{"compound": "YAgSSe", "space_group": "R-3m", "method": "r2SCAN meta-GGA", "electron effective mass m* [m_0]": 0.34}
{"compound": "SiO2", "space_group": "P1", "observed": "SiO2 (amorphous): electron mass 0.5 m_e (film, tunnelling effective mass, thermally grown thin oxide, Fowler-Nordheim tunnelling)", "method": "WC", "electron effective mass m* [m_0]": 1.45}
{"compound": "ScIn2AlN4", "space_group": "R3m", "method": "WC", "electron effective mass m* [m_0]": 0.37}
{"compound": "K2NiF4-type Ca2GeO4", "space_group": "I4/mmm", "method": "r2SCAN meta-GGA", "electron effective mass m* [m_0]": 0.44}